DFT results

## Al3AsSb2 (space group P3m1), +3% [0001] uniaxial strain
PBEsol results
average transverse strain: -0.632 %

## ordered In0.5Ga0.5N (space group P-4m2), +2.4% [001] uniaxial strain
PBEsol results
average transverse strain: -0.893 %

## T2-MgAl2C2, -1% [11-20] uniaxial strain
PBEsol results
average transverse strain: 0.265 %

## ordered Sc0.5Al0.5N (space group R3m), -0.5% [1-100] uniaxial strain
PBEsol results
average transverse strain: 0.145 %

## ruthenium dioxide (space group P4_2/mnm), +1% [001] uniaxial strain
PBEsol results
average transverse strain: -0.362 %

## 1T-palladium ditelluride, -3% [11-20] uniaxial strain
PBEsol results
average transverse strain: 1.148 %

## titanium orthosilicate (space group I-4m2), +1.2% [110] uniaxial strain
PBEsol results
average transverse strain: -0.403 %

## t-zirconia, +3% [110] uniaxial strain
PBEsol results
average transverse strain: -0.532 %

## LiScS2 (space group R-3m), +1.5% [1-100] uniaxial strain
PBEsol results
average transverse strain: -0.317 %

## lithium cyanamide (space group I4/mmm), +2% [001] uniaxial strain
PBEsol results
average transverse strain: -0.888 %

## wurtzite InN (space group P63mc), +0.5% uniaxial strain along [0001]
PBEsol results
average transverse strain: -0.130 %

## beta-cristobalite silica (space group I-42d), +2% [001] uniaxial strain
PBEsol results
average transverse strain: -0.649 %